Crystal & Space group & System & Theory & Remark & Result \\
\hline
Ta2Si & I4/mcm, #140 & off-center substitutional N at the Si site & RPBE + defect scattering theory & not checked against measurements; spin-orbit coupling would change it & residual resistivity in the dilute limit (averaged over directions) 37.7 μΩ cm per at.% \\
CuAl & C2/m, #12 & Ru_Al center, Al(4i) site with dNN = 2.43 Å (to Cu), cell angle β = 125° & PBEsol + defect scattering theory & not checked against measurements & residual resistivity in the dilute limit (averaged over directions) 24.4 μΩ cm per at.% \\
ZrSi2 & Cmcm, #63 & Ge_Si center, Si site, Wyckoff 4c, nearest neighbor Si, dNN = 2.60 Å & r²SCAN + defect scattering theory & not checked against measurements & residual resistivity in the dilute limit (averaged over directions) 0.396 μΩ cm per at.%; residual resistivity in the dilute limit (along a) 0.257 μΩ cm per at.%; residual resistivity in the dilute limit (along b) 0.726 μΩ cm per at.%; residual resistivity in the dilute limit (along c) 0.206 μΩ cm per at.% \\
Au & Fm-3m, #225 & Ta_Au center & RPBE + defect scattering theory & - & residual resistivity in the dilute limit 15.3 μΩ cm per at.% \\
Pd2Al3 & P-3m1, #164 & off-center substitutional Cl at the Al site, Al site with multiplicity 1 and Wyckoff letter a & PBEsol + defect scattering theory & not checked against measurements & residual resistivity in the dilute limit (averaged over directions) 22.1 μΩ cm per at.% \\
Zr2Si & I4/mcm, #140 & C_Si center & r²SCAN + defect scattering theory & not checked against measurements & residual resistivity in the dilute limit (averaged over directions) 7.16 μΩ cm per at.%; residual resistivity in the dilute limit (along a) 8.25 μΩ cm per at.%; residual resistivity in the dilute limit (along c) 4.97 μΩ cm per at.% \\
NbSi2 & P6_222, #180 & B_Si center & r²SCAN + defect scattering theory & not checked against measurements & residual resistivity in the dilute limit (averaged over directions) 5.10 μΩ cm per at.%; residual resistivity in the dilute limit (along a) 6.22 μΩ cm per at.%; residual resistivity in the dilute limit (along c) 2.85 μΩ cm per at.% \\
Ni2Al3 & P-3m1, #164 & off-center substitutional C at the Al site, Al 2d site & PBEsol + defect scattering theory & not checked against measurements & residual resistivity in the dilute limit (averaged over directions) 14.9 μΩ cm per at.% \\